BPSG dielectric containing three boron and two phosphorus atoms per 14 silicon atoms (represented by Si28B6P4O75), reaction B-O + HF → B-F + H-O of one molecule with one B-O bond, at one 1.35 Å bond picked for a low transition state, with the attacked B bonded to 3 O, and the leaving O to 1 B and 1 Si at an angle of 155° to the bond, in the product by r²SCAN+rVV10 (remark: the glass is a bond-switching model; other bonds change too; the molecule splits at another bond first) => distance from the attacked B to the leaving O 3.37 Å, distance from the attacked B to the molecule's F 1.33 Å, distance from the molecule's F to the transferred H 3.30 Å, distance from the leaving O to the transferred H 1.00 Å
B-doped silica glass with B/Si = 4/15 (simulated as Si30B8O72), reaction B-O + H2O → B-OH + H-O of one molecule with one B-O bond, in the product state for a representative 1.36 Å B–O bond, attacked B coordinated by 3 O, leaving O by 1 B and 1 Si at 150° to the bond by r²SCAN+rVV10 (remark: the glass is a bond-switching model) => distance from the attacked B to the leaving O 2.64 Å, distance from the attacked B to the molecule's O 1.37 Å, distance from the molecule's O to the transferred H 1.82 Å, distance from the leaving O to the transferred H 0.98 Å